Calculated properties

HfGeTe4 (Cmc2_1, No. 36) by HSE06 + SOC → intrinsic carrier concentration at room temperature 3.9e+13 per cm³, intrinsic carrier concentration at 600 K 7.1e+16 per cm³, intrinsic carrier concentration at 900 K 1.3e+18 per cm³
Cu2CdGeTe2S2 (C2) by r2SCAN + SOC (remark: The undoped crystal's own electrons and holes change the coefficient by 10 μV/K or more up to 10¹⁸ per cm³ at 600 K and up to 10¹⁹ at 900 K, and the second set's often at heavier doping and lower temperature too. Those values, of which some even have their sign reversed, hang on the gap, and on giving electrons and holes the same relaxation time. r2SCAN usually makes a gap too narrow. HSE06 gives these bands a gap of 0.97 eV) → intrinsic carrier concentration at room temperature 2.7e+15 per cm³, intrinsic carrier concentration at 600 K 3.8e+17 per cm³, intrinsic carrier concentration at 900 K 3.6e+18 per cm³
AlGeS (R-3m, No. 166) by r2SCAN + SOC (remark: The undoped crystal's own electrons and holes change the coefficient by 10 μV/K or more up to 10¹⁸ per cm³ at 600 K and up to 10¹⁹ at 900 K, and the second set's often at heavier doping and lower temperature too. Those values hang on the gap, and on giving electrons and holes the same relaxation time. r2SCAN usually makes a gap too narrow. HSE06 gives these bands a gap of 0.78 eV) → intrinsic carrier concentration at room temperature 1.5e+15 per cm³, intrinsic carrier concentration at 600 K 5.5e+17 per cm³, intrinsic carrier concentration at 900 K 5.2e+18 per cm³
TiRuIrGa (F-43m, No. 216) by HSE06 + SOC → intrinsic carrier concentration at room temperature 1.8e+15 per cm³, intrinsic carrier concentration at 600 K 8e+17 per cm³, intrinsic carrier concentration at 900 K 7.9e+18 per cm³
V2MoO8 (C2/m, No. 12) by HSE06 + SOC → intrinsic carrier concentration at 600 K 5.9e+16 per cm³, intrinsic carrier concentration at 900 K 1.4e+18 per cm³
BaPdS2 (Cmcm) by HSE06 + SOC → intrinsic carrier concentration at 600 K 1.3e+15 per cm³, intrinsic carrier concentration at 900 K 1.2e+17 per cm³
GeRuSe (Pmn2_1, No. 31) by r2SCAN + SOC (remark: The undoped crystal's own electrons and holes change the coefficient by 10 μV/K or more up to 10¹⁸ per cm³ at 600 K and up to 10²⁰ at 900 K, and the second set's often at heavier doping and lower temperature too. Those values, of which some even have their sign reversed, hang on the gap, and on giving electrons and holes the same relaxation time. r2SCAN usually makes a gap too narrow. HSE06 gives these bands a gap of 1.10 eV) → intrinsic carrier concentration at 600 K 3.8e+17 per cm³, intrinsic carrier concentration at 900 K 7.1e+18 per cm³
La2Ti2O5S2 (I4/mmm, No. 139) by r2SCAN + SOC (remark: The undoped crystal's own electrons and holes change the coefficient by 10 μV/K or more up to 10¹⁸ per cm³ at 900 K, and the second set's often at heavier doping and lower temperature too. Those values hang on the gap, and on giving electrons and holes the same relaxation time. r2SCAN usually makes a gap too narrow. HSE06 gives these bands a gap of 1.98 eV) → intrinsic carrier concentration at 600 K 1.6e+15 per cm³, intrinsic carrier concentration at 900 K 1.4e+17 per cm³
InSbSe (Cm, No. 8) by r2SCAN + SOC → intrinsic carrier concentration at 600 K 3.7e+14 per cm³, intrinsic carrier concentration at 900 K 3.7e+16 per cm³
ordered Hf0.5Ti0.5S3 (Pm, No. 6) by r2SCAN + SOC (remark: The undoped crystal's own electrons and holes change the coefficient by 10 μV/K or more up to 10¹⁹ per cm³ at 900 K, and the second set's often at heavier doping and lower temperature too. Those values hang on the gap, and on giving electrons and holes the same relaxation time. r2SCAN usually makes a gap too narrow. HSE06 gives these bands a gap of 1.46 eV) → intrinsic carrier concentration at 600 K 4.7e+16 per cm³, intrinsic carrier concentration at 900 K 1.5e+18 per cm³
chalcopyrite ZnSnN2 by HSE06 + SOC → intrinsic carrier concentration at 900 K 2.7e+16 per cm³
Cu2MgIn2S5 (Cm) by HSE06 + SOC → intrinsic carrier concentration at 900 K 1.7e+16 per cm³
CaLa4Cu6S10 (P-1, No. 2) by r2SCAN + SOC → intrinsic carrier concentration at 900 K 6e+15 per cm³
Ag2SnSeS2 (Cmc21) by r2SCAN + SOC (remark: The undoped crystal's own electrons and holes change the coefficient by 10 μV/K or more up to 10¹⁹ per cm³ at 600 K and up to 10²⁰ at 900 K, and the second set's often at heavier doping and lower temperature too. Those values, of which some even have their sign reversed, hang on the gap, and on giving electrons and holes the same relaxation time. r2SCAN usually makes a gap too narrow. HSE06 gives these bands a gap of 1.04 eV) → intrinsic carrier concentration at room temperature 1.4e+15 per cm³, intrinsic carrier concentration at 600 K 3.9e+17 per cm³, intrinsic carrier concentration at 900 K 3.3e+18 per cm³
CdGaSbSe (R3m, No. 160) by HSE06 + SOC → intrinsic carrier concentration at 600 K 3.5e+15 per cm³, intrinsic carrier concentration at 900 K 8.5e+16 per cm³
RhAsS (Pca21) by r2SCAN + SOC (remark: The undoped crystal's own electrons and holes change the coefficient by 10 μV/K or more up to 10¹⁸ per cm³ at 900 K, and the second set's often at heavier doping and lower temperature too. Those values hang on the gap, and on giving electrons and holes the same relaxation time. r2SCAN usually makes a gap too narrow. HSE06 gives these bands a gap of 1.83 eV) → intrinsic carrier concentration at 900 K 1.1e+17 per cm³
Ca3Ge2As4 (P2_1/c, No. 14) by HSE06 hybrid DFT → intrinsic carrier concentration at 600 K 4.5e+14 per cm³, intrinsic carrier concentration at 900 K 4.8e+16 per cm³
AgCuGeSe3 (Cc) by HSE06 + SOC → intrinsic carrier concentration at room temperature 1.3e+15 per cm³, intrinsic carrier concentration at 600 K 2.5e+17 per cm³, intrinsic carrier concentration at 900 K 2.2e+18 per cm³
CuGaSeS (Cc) by r2SCAN + SOC (remark: The undoped crystal's own electrons and holes change the coefficient by 10 μV/K or more up to 10¹⁸ per cm³ at 900 K, and the second set's often at heavier doping and lower temperature too. Those values hang on the gap, and on giving electrons and holes the same relaxation time. r2SCAN usually makes a gap too narrow. HSE06 gives these bands a gap of 1.72 eV) → intrinsic carrier concentration at 600 K 3e+15 per cm³, intrinsic carrier concentration at 900 K 1.3e+17 per cm³
Ba3TeS2 (P-3m1, No. 164) by r2SCAN + SOC → intrinsic carrier concentration at 900 K 3.9e+15 per cm³
TbRhSi3 (I4mm, No. 107) by HSE06 hybrid DFT → intrinsic carrier concentration at room temperature 3.7e+21 per cm³, intrinsic carrier concentration at 600 K 3.7e+21 per cm³, intrinsic carrier concentration at 900 K 3.8e+21 per cm³
Cu4In3AlSe8 (P1) by r2SCAN + SOC (remark: The undoped crystal's own electrons and holes change the coefficient by 10 μV/K or more up to 10¹⁹ per cm³ at 600 K and up to 10²⁰ at 900 K, and the second set's often at heavier doping and lower temperature too. Those values, of which some even have their sign reversed, hang on the gap, and on giving electrons and holes the same relaxation time. r2SCAN usually makes a gap too narrow. HSE06 gives these bands a gap of 1.01 eV) → intrinsic carrier concentration at room temperature 1.1e+16 per cm³, intrinsic carrier concentration at 600 K 7.4e+17 per cm³, intrinsic carrier concentration at 900 K 4.2e+18 per cm³
CdZn4Se5 (R3m) by r2SCAN + SOC → intrinsic carrier concentration at 900 K 7e+15 per cm³
BaSr5Te6 (C2/m, No. 12) by r2SCAN + SOC → intrinsic carrier concentration at 900 K 9.6e+14 per cm³
LaTaON2 (Fmmm, No. 69) by r2SCAN + SOC (remark: The undoped crystal's own electrons and holes change the coefficient by 10 μV/K or more up to 10¹⁹ per cm³ at 900 K, and the second set's often at heavier doping and lower temperature too. Those values hang on the gap, and on giving electrons and holes the same relaxation time. r2SCAN usually makes a gap too narrow. HSE06 gives these bands a gap of 1.60 eV) → intrinsic carrier concentration at 600 K 1e+16 per cm³, intrinsic carrier concentration at 900 K 5.1e+17 per cm³
WO3 (Im-3, No. 204) by r2SCAN + SOC (remark: The undoped crystal's own electrons and holes change the coefficient by 10 μV/K or more up to 10¹⁹ per cm³ at 900 K, and the second set's often at heavier doping and lower temperature too. Those values, of which some even have their sign reversed, hang on the gap, and on giving electrons and holes the same relaxation time. r2SCAN usually makes a gap too narrow. HSE06 gives these bands a gap of 1.89 eV) → intrinsic carrier concentration at 600 K 8.2e+15 per cm³, intrinsic carrier concentration at 900 K 5.5e+17 per cm³
HoRh3C (Pm-3m) by HSE06 hybrid DFT → intrinsic carrier concentration at room temperature 6.2e+20 per cm³, intrinsic carrier concentration at 600 K 6.3e+20 per cm³, intrinsic carrier concentration at 900 K 7e+20 per cm³
cubic vacancy-ordered double perovskite Rb2TeI6 by r2SCAN + SOC (remark: The undoped crystal's own electrons and holes change the coefficient by 10 μV/K or more up to 10¹⁸ per cm³ at 900 K, and the second set's often at heavier doping and lower temperature too. Those values hang on the gap, and on giving electrons and holes the same relaxation time. r2SCAN usually makes a gap too narrow. HSE06 gives these bands a gap of 1.51 eV) → intrinsic carrier concentration at 600 K 1.5e+15 per cm³, intrinsic carrier concentration at 900 K 1.4e+17 per cm³
Bi3ScO7 (C2221) by HSE06 + SOC → intrinsic carrier concentration at room temperature 3e+18 per cm³, intrinsic carrier concentration at 600 K 3.6e+19 per cm³, intrinsic carrier concentration at 900 K 1.3e+20 per cm³
Pd5GaAs (P4/mmm) by r2SCAN + SOC (remark: The undoped crystal's own electrons and holes change the coefficient by 10 μV/K or more up to 10²⁰ per cm³ at 300 K, up to 10²¹ at 600 K and up to 10²¹ at 900 K, and the second set's often at heavier doping and lower temperature too. Those values hang on the overlap, and on giving electrons and holes the same relaxation time. r2SCAN can close a real gap) → intrinsic carrier concentration at room temperature 1.5e+21 per cm³, intrinsic carrier concentration at 600 K 1.6e+21 per cm³, intrinsic carrier concentration at 900 K 1.6e+21 per cm³
InGeSe (R-3m) by r2SCAN + SOC (remark: The undoped crystal's own electrons and holes change the coefficient by 10 μV/K or more up to 10¹⁸ per cm³ at 600 K and up to 10¹⁹ at 900 K, and the second set's often at heavier doping and lower temperature too. Those values hang on the gap, and on giving electrons and holes the same relaxation time. r2SCAN usually makes a gap too narrow. HSE06 gives these bands a gap of 0.72 eV) → intrinsic carrier concentration at room temperature 6e+14 per cm³, intrinsic carrier concentration at 600 K 1.1e+17 per cm³, intrinsic carrier concentration at 900 K 8.2e+17 per cm³
CuPt-ordered Ga0.5Al0.5As by HSE06 + SOC → intrinsic carrier concentration at 900 K 9.5e+14 per cm³